First-principles data

With LAK on r2SCAN geometries, we obtain for an O atom (bonded to 3 In; 3.05 Å from the defect) at an O vacancy (charge 0; the missing O was bonded to 3 In; nearest metals In at 1.9 Å, In at 2.0 Å, In at 3.0 Å, Zn at 3.3 Å and In at 3.6 Å) in low-density amorphous structure of InGaZnO$_4$ at 4.75 grams per cubic centimetre (remark: such values missed their lab check; a learned potential made the glass) a C_Q(¹⁷O) of 3.73 MHz.
Calculations on an O atom (bonded to 1 In and 2 Ga; 4.00 Å from the defect) at interstitial H (charge -1; as H on metal; nearest metals In at 1.9 Å, In at 2.0 Å, In at 3.2 Å, In at 3.4 Å and In at 3.5 Å) in In-Ga-O in the amorphous phase (In:Ga at. ratio 3:1) with HSE06 on r2SCAN geometries (remark: such values missed their lab check; a learned potential made the glass; usually not the lowest form at this charge) yield a C_Q(¹⁷O) of 6.04 MHz.
With LAK on r2SCAN geometries, we obtain for an O atom (bonded to 3 In; 2.73 Å from the defect) at interstitial H (charge +1; as a hydroxyl; nearest metals Ga at 2.3 Å, Ga at 2.3 Å, Zn at 2.7 Å, In at 2.8 Å and Zn at 3.0 Å) in amorphous mixed oxide of indium, gallium and zinc in the atomic proportions 2:1:2 (remark: such values missed their lab check; a learned potential made the glass) a C_Q(¹⁷O) of 5.31 MHz.
With HSE06 on r2SCAN geometries, we obtain for an O atom (bonded to 4 Zn; 3.64 Å from the defect) at interstitial H (charge -1; as H on metal; nearest metals Zn at 1.6 Å, Zn at 1.9 Å, Zn at 2.4 Å, Zn at 2.4 Å and Zn at 2.9 Å) in In-Zn-O in the amorphous phase (In:Zn at. ratio 1:5) (remark: such values missed their lab check; a learned potential made the glass; usually not the lowest form at this charge) a C_Q(¹⁷O) of 3.41 MHz.
With HSE06 on r2SCAN geometries, we obtain for an O atom (of a hydroxyl; neighbours Ga at 1.89 Å (which has 4 O), Zn at 1.99 Å (4 O), Zn at 2.12 Å (5 O); H at 0.981 Å; 0.98 Å from the defect) at interstitial H (charge -1; as a hydroxyl; nearest metals Ga at 2.3 Å, Zn at 2.4 Å, Zn at 2.5 Å, Zn at 2.6 Å and Zn at 2.6 Å) in amorphous mixed oxide of indium, gallium and zinc in the atomic proportions 1:3:6 (remark: such values missed their lab check; a learned potential made the glass; metals trap two of the electrons, and in HSE06 such forms are almost never as stable as charge +1; includes a lasting rearrangement of the glass; the sign means little, as η is near 1) a C_Q(¹⁷O) of 5.17 MHz and an asymmetry η$_Q$ of the quadrupole coupling tensor of 0.91.
Calculations on an O atom (bonded to 3 In and 1 Zn; 2.70 Å from the defect) at an O vacancy holding two H (charge +2; as one H on metal and a hydroxyl; the missing O was bonded to 2 In, 1 Ga and 1 Zn; nearest metals In at 1.6 Å, Ga at 2.4 Å, In at 2.5 Å, Zn at 2.8 Å and In at 3.7 Å) in amorphous mixed oxide of indium, gallium and zinc in the atomic proportions 4:1:1 with HSE06 on r2SCAN geometries (remark: such values missed their lab check; a learned potential made the glass) yield a C_Q(¹⁷O) of 3.72 MHz.
With LAK on r2SCAN geometries, we obtain for an O atom (bonded to 1 In and 2 Ga; 3.95 Å from the defect) at an O vacancy holding two H (charge +2; as one H on metal and a hydroxyl; the missing O was bonded to 2 In, 1 Ga and 1 Zn; nearest metals Zn at 2.0 Å, Ga at 2.1 Å, In at 2.5 Å, In at 2.9 Å and Ga at 3.2 Å) in amorphous In-Ga-Zn oxide (In:Ga:Zn = 1:2:1) (remark: such values missed their lab check; a learned potential made the glass) a C_Q(¹⁷O) of 4.53 MHz.
Calculations on an O atom (bonded to 4 In; 2.88 Å from the defect) at an O vacancy holding one H (charge +1; as H on metal; the missing O was bonded to 4 In; nearest metals In at 2.0 Å, In at 2.2 Å, In at 2.8 Å, In at 3.0 Å and In at 3.6 Å) in In-Zn-O in the amorphous phase (In:Zn at. ratio 5:1) with HSE06 on r2SCAN geometries (remark: such values missed their lab check; a learned potential made the glass) yield a C_Q(¹⁷O) of -2.00 MHz.
With LAK on r2SCAN geometries, we obtain for an O atom (bonded to 3 In and 1 Zn; to 2 In and 1 Zn without the defect; 2.94 Å from the defect) at an O vacancy holding one H (charge +1; as H on metal; the missing O was bonded to 3 In and 1 Zn; nearest metals In at 1.9 Å, Zn at 2.0 Å, In at 2.5 Å, In at 3.1 Å and Zn at 3.5 Å) in amorphous In-Ga-Zn oxide (In:Ga:Zn = 4:2:3) (remark: such values missed their lab check; a learned potential made the glass) a C_Q(¹⁷O) of -2.30 MHz.
Calculations on an O atom (bonded to 2 Ga and 1 Zn; 2.78 Å from the defect) at interstitial H (charge -1; as H on metal; nearest metals Zn at 1.6 Å, In at 2.1 Å, Ga at 2.4 Å, Ga at 3.1 Å and Ga at 3.2 Å) in amorphous In-Ga-Zn oxide (In:Ga:Zn = 1:3:2) with r2SCAN (remark: such values missed their lab check; a learned potential made the glass; usually not the lowest form at this charge; includes a lasting rearrangement of the glass) yield a C_Q(¹⁷O) of 4.46 MHz and an asymmetry η$_Q$ of the quadrupole coupling tensor of 0.79.
With HSE06 on r2SCAN geometries, we obtain for an O atom (bonded to 1 Ga and 2 Zn at 1.84 to 1.93 Å) (the lower in coupling of 2 such) in amorphous mixed oxide of indium, gallium and zinc in the atomic proportions 1:1:2 (quenched sample no. 5, free of defects) (remark: such values missed their lab check; a learned potential made the glass) a C_Q(¹⁷O) of 4.44 MHz.
With r2SCAN, we obtain for an O atom (bonded to 1 In, 1 Ga and 2 Zn at 1.90 to 2.15 Å) in amorphous mixed oxide of indium, gallium and zinc in the atomic proportions 3:1:2 (quenched sample no. 6, free of defects) (remark: such values missed their lab check; a learned potential made the glass) a C_Q(¹⁷O) of -2.19 MHz and an asymmetry η$_Q$ of the quadrupole coupling tensor of 0.08.
Calculations on an O atom (bonded to 2 In and 2 Zn; 3.19 Å from the defect) at an O vacancy holding one H (charge -1; as H on metal; the missing O was bonded to 2 In and 1 Zn; nearest metals In at 1.6 Å, In at 1.8 Å, Zn at 2.3 Å, In at 3.2 Å and In at 3.3 Å) in In-Zn-O in the amorphous phase (In:Zn at. ratio 1:1) with HSE06 on r2SCAN geometries (remark: such values missed their lab check; a learned potential made the glass; the structure isn't a minimum in HSE06; it may ionize in a larger cell; metals trap two of the electrons, and in HSE06 such forms are almost never as stable as charge +1; the sign means little, as η is near 1) yield a C_Q(¹⁷O) of 2.06 MHz.